{"formula": "reaction N₂H₄* + F* → NH₂NH* + HF* on Ir(211) precovered with 12.8 F per nm²", "case": "1.09 nm² cell", "xc": "r2SCAN+rVV10//rev-vdW-DF2", "remark": "the same calculation in rev-vdW-DF2 missed its lab check on clean surfaces' barriers; the layer rearranges into a higher form than its reference, and a lower one may exist", "activation barrier from the separately adsorbed reactants [eV]": 0.75}